Task: estimate the HISS result for Os₄Al₃Si (No. 123).
Answer: lowest optical phonon at the zone centre (negative if imaginary) 72.93 cm⁻¹

Q: What does PET-MAD-S 1.6 (machine-learned potential) give for CdZn4Se5 (R3m) (-1.5% biaxial strain in the (0001) plane)?
A: The lowest optical phonon at the zone centre (negative if imaginary) is 30.48 cm⁻¹.

Task: estimate the GGA-PBEsol result for KLiGeF₆ (No. 149).
Answer: lowest optical phonon at the zone centre (negative if imaginary) 87.56 cm⁻¹, mean electronic relative permittivity 1.923, long-wavelength refractive index (mean over directions) 1.387 and birefringence (extraordinary less ordinary index) -0.016

Task: estimate the PET-OMat-S (machine-learned potential) result for Nb₂ZnC (No. 194) (-1% (101̄0) biaxial strain).
Answer: lowest optical phonon at the zone centre (negative if imaginary) 59.40 cm⁻¹